We ran PBE0@PBE on a 2D sheet of WSSe (P-3m1, trigonal) (1-layer slab) (remark: doubtful) and found that its CBM depth below vacuum is 2.64 eV.
When a 2D sheet of ordered Mg0.5Cd0.5Cl2 (C2/m, monoclinic) (1-layer slab) is calculated with PBE+D3(BJ), the CBM depth below vacuum is 3.67 eV.
When a 2D sheet of Sb2SeTe2 (R3m, rhombohedral) (thickness of 2 layers) is calculated with HSE06@PBE (remark: doubtful), the CBM depth below vacuum is 3.90 eV.
We ran hybrid DFT (HSE06) on ScCu2GaO4 (11-20) (P-3m1, trigonal) (6.2 Å slab) and found that its CBM depth below vacuum is 2.70 eV.
When Os2P2NCl (010) (Pc, monoclinic) (5.6 Å slab) is calculated with HSE06@PBE, the CBM depth below vacuum is 4.62 eV.
When a 2D sheet of GeP is calculated with PBE+D3, the CBM depth below vacuum is 4.17 eV.
We ran DFT (PBE) on ordered CdS0.5Se0.5 (11-20) (P3m1, trigonal) (8.6 Å slab) and found that its CBM depth below vacuum is 4.30 eV.
We ran DFT (PBEsol) on InGa2P3 (010) (Imm2, orthorhombic) (11.8 Å slab) (remark: doubtful: the k-points may have missed a band edge, or a crossing of bands) and found that its CBM depth below vacuum is 4.44 eV.
We ran DFT (LDA) on a 2D sheet of ordered Sn0.75Ge0.25Se2 (P-3m1, trigonal) (thickness of 2 layers) and found that its CBM depth below vacuum is 5.70 eV.
When the (110) surface of zinc-blende GaSb (F-43m) (11.0 Å film) is calculated with DFT (r2SCAN), the CBM depth below vacuum is 4.02 eV. When the (110) surface of GaSb (F-43m) is measured, the electron affinity is 4.06 eV (single crystal, (110) face, photoelectric threshold minus gap).
We ran HSE06@PBE on a 2D sheet of rhombohedral Bi2Te3 (R-3m, rhombohedral) (1-layer slab) and found that its CBM depth below vacuum is 4.20 eV. As measured, Bi2Te3 (R-3m) has an electron affinity of 5.2 eV.
When the (0001) surface of α-quartz SiO2 (P3221) (5.5 Å film) is calculated with DFT (r2SCAN), the CBM depth below vacuum is 4.37 eV. In the lab, SiO2 (phase not stated) shows an electron affinity of 0.9 eV.
When a 2D sheet of ordered BiBrCl0.5I1.5 is calculated with DFT (LDA) (remark: doubtful), the CBM depth below vacuum is 4.41 eV.
When ordered Mg0.75Zn0.25O (110) (P4/mmm, tetragonal) (8.5 Å slab) is calculated with DFT (PBEsol), the CBM depth below vacuum is 2.43 eV.
We ran DFT (PBE) on SnPbSeTe (100) (P4/nmm, tetragonal) (6.6 Å slab) and found that its CBM depth below vacuum is 3.97 eV.
When the (001) surface of InCl (Cmcm) (9.0 Å film) is calculated with HSE06@PBE, the CBM depth below vacuum is 3.12 eV.